[DFT (r2SCAN)] RhSi (Pnma), H hopping between interstitial positions (remark: not checked against measurements): classical migration barrier in the [010] direction (no zero-point correction) = 0.43 eV, migration energy E_m along [010] including zero-point energy = 0.43 eV